monoclinic Zr2TiMoTe8 [#10] by r²SCAN+rVV10 -> average DOS within approximately ±0.4 eV of the Fermi level 0.513 states/eV per atom
cubic ordered InSb0.25As0.75 [#215] by TPSS -> calculated E_gap 0.0 eV